| Formula | Case | Theory | Remark | Ta–H bond length [Å] | Smallest bonded Ta–N distance [Å] | Largest bonded Ta–N distance [Å] |
|---|---|---|---|---|---|---|
| bare θ-TaN(0001), ending in Ta | surface Ta atom (bonded to H and 3 N; level with the adsorbate-free surface's top heavy atom; one of 2 alike) beside reacted hexafluoroacetylacetone (enol) (split into C5HF6O2 (on Ta) and H (on Ta)), coverage 1.12 per nm² | r2SCAN+rVV10 | the surface is metastable, as it has a lower form; other products may be lower | 2.04 | 2.19 | 2.26 |